Q: What does transition-state theory on RPBE with r²SCAN+rVV10's prefactor give for Sn_1 on Ta(100) (remark: the same calculation in r2SCAN+rVV10 missed its lab check on barriers; the prefactor is assumed, and may be tenfold off)?
A: The rate per path of exchange with a surface atom (25 °C) is 2.2e-22 s⁻¹, the rate per path of exchange with a surface atom (100 °C) is 1.7e-15 s⁻¹, the rate per path of exchange with a surface atom (250 °C) is 1.2e-07 s⁻¹ and the rate per path of exchange with a surface atom (400 °C) is 0.0026 s⁻¹.

Task: estimate the transition-state theory on RPBE with PBEsol's prefactor result for Au_1 on Rh(110) (remark: the same calculation in r2SCAN+rVV10 missed its lab check on barriers; the prefactor is assumed, and may be tenfold off).
Answer: rate per path of exchange with a surface atom (25 °C) 0.00016 s⁻¹, rate per path of exchange with a surface atom (100 °C) 0.26 s⁻¹, rate per path of exchange with a surface atom (250 °C) 1200 s⁻¹ and rate per path of exchange with a surface atom (400 °C) 130000 s⁻¹

Task: estimate the transition-state theory on PBEsol with r²SCAN+rVV10's prefactor result for Fe_1 on Cu(100) (remark: the same calculation in r2SCAN+rVV10 missed its lab check on barriers; the prefactor is assumed, and may be tenfold off).
Answer: rate per path of exchange with a surface atom (25 °C) 0.31 s⁻¹, rate per path of exchange with a surface atom (100 °C) 140 s⁻¹, rate per path of exchange with a surface atom (250 °C) 140000 s⁻¹ and rate per path of exchange with a surface atom (400 °C) 6.6e+06 s⁻¹

Q: What does transition-state theory on PBEsol with r²SCAN+rVV10's prefactor give for a single Pt adatom on Al(111) under 1.5% of biaxial compression (remark: not checked against measurements; the prefactor is assumed, and may be tenfold off)?
A: The rate per path of exchange with a surface atom (25 °C) is 11000 s⁻¹, the rate per path of exchange with a surface atom (100 °C) is 540000 s⁻¹, the rate per path of exchange with a surface atom (250 °C) is 4.4e+07 s⁻¹ and the rate per path of exchange with a surface atom (400 °C) is 5e+08 s⁻¹.